Crystal & Symmetry & Theory & Formation energy per atom [eV per atom] \\
\hline
MoCrO$_5$ & P$\bar{1}$, no. 2 & r2SCAN+rVV10 & -2.06 \\
In$_4$Zn$_2$HgSe$_9$ & P1, no. 1 & r2SCAN+rVV10 & -0.67 \\